In0.5625Ga0.4375As/GaSb heterojunction (substrate: AlAs0.3125Sb0.6875(001)) | HSE06 with spin–orbit coupling | electron barrier from the first layer into the second 0.893 eV | hole barrier from the first layer into the second -0.603 eV | calculated first layer's gap 0.381 eV | calculated second layer's gap 0.671 eV
AlP/In0.0625Al0.9375As0.3125P0.6875 heterojunction (substrate: GaP(001)) | HSE06 with spin–orbit coupling | electron barrier from the first layer into the second 0.056 eV | hole barrier from the first layer into the second -0.358 eV | calculated first layer's gap 2.204 eV | calculated second layer's gap 1.902 eV
InAs0.875Sb0.125/In0.0625Ga0.9375Sb heterojunction (substrate: InAs(110)) | HSE06 with spin–orbit coupling | electron barrier from the first layer into the second 0.858 eV | hole barrier from the first layer into the second -0.475 eV | calculated first layer's gap 0.151 eV | calculated second layer's gap 0.534 eV
CaSnO3/KNbO3 heterojunction (substrate: PrScO3(001)) | a dielectric-dependent hybrid with spin–orbit coupling (remark: this method failed a lab check: barrier for electrons) | electron barrier from the first layer into the second -0.927 eV
Na0.5Ag0.5NbO3/PbTiO3 heterojunction (substrate: SrTiO3(001)) | a dielectric-dependent hybrid with spin–orbit coupling (remark: this method failed a lab check: barrier for electrons) | electron barrier from the first layer into the second 0.326 eV
Zn0.5Cd0.5S/Ge heterojunction (substrate: Ge(110)) | HSE06 with spin–orbit coupling (remark: this method failed a lab check: barrier for electrons) | electron barrier from the first layer into the second 0.208 eV
Al0.8125Ga0.1875As0.9375P0.0625/In0.75Ga0.25As heterojunction (substrate: In0.3125Al0.6875As(110)) | HSE06 with spin–orbit coupling | electron barrier from the first layer into the second -0.808 eV | hole barrier from the first layer into the second -0.561 eV | calculated first layer's gap 1.864 eV | calculated second layer's gap 0.495 eV
GaSb/MgS0.5Te0.5 heterojunction (substrate: GaSb(110)) | HSE06 with spin–orbit coupling (remark: this method failed a lab check: barrier for electrons) | electron barrier from the first layer into the second 0.469 eV
AlSb/Al0.5Ga0.5Sb heterojunction (substrate: InAs(110)) | HSE06 with spin–orbit coupling | electron barrier from the first layer into the second -0.028 eV | hole barrier from the first layer into the second -0.215 eV | calculated first layer's gap 1.362 eV | calculated second layer's gap 1.118 eV
Al0.5Ga0.5As/In0.3125Al0.6875As0.75P0.25 heterojunction (substrate: GaAs(001)) | HSE06 with spin–orbit coupling | electron barrier from the first layer into the second -0.199 eV | hole barrier from the first layer into the second 0.082 eV | calculated first layer's gap 1.956 eV | calculated second layer's gap 1.839 eV
AgNbO3/Ba0.5Ca0.5Hf0.75Ge0.25O3 heterojunction (substrate: Ba0.5Ca0.5Hf0.75Ge0.25O3(001)) | a dielectric-dependent hybrid with spin–orbit coupling (remark: this method failed a lab check: barrier for electrons) | electron barrier from the first layer into the second 2.884 eV
InP/In0.375Al0.625P0.5Sb0.5 heterojunction (substrate: InP(001)) | HSE06 with spin–orbit coupling | electron barrier from the first layer into the second 0.606 eV | hole barrier from the first layer into the second -0.593 eV | calculated first layer's gap 1.384 eV | calculated second layer's gap 1.397 eV
SrSnO3/La0.5Y0.5Sc0.75Lu0.25O3 heterojunction (substrate: PrScO3(001)) | a dielectric-dependent hybrid with spin–orbit coupling (remark: this method failed a lab check: barrier for electrons) | electron barrier from the first layer into the second 2.720 eV
GaAs0.25P0.75/GaAs0.9375Sb0.0625 on GaAs0.375P0.625(001) | HSE06 with spin–orbit coupling | electron barrier from the first layer into the second -0.190 eV | hole barrier from the first layer into the second -0.584 eV | calculated first layer's gap 2.023 eV | calculated second layer's gap 1.249 eV
InAs/In0.5625Al0.125Ga0.3125As0.25Sb0.75 on GaSb(001) | HSE06 with spin–orbit coupling | electron barrier from the first layer into the second 0.663 eV | hole barrier from the first layer into the second -0.551 eV | calculated first layer's gap 0.263 eV | calculated second layer's gap 0.375 eV
AlAs0.5P0.5/In0.3125Ga0.6875P heterojunction (substrate: AlAs0.5P0.5(110)) | HSE06 with spin–orbit coupling | electron barrier from the first layer into the second 0.428 eV | hole barrier from the first layer into the second -0.343 eV | calculated first layer's gap 2.064 eV | calculated second layer's gap 2.149 eV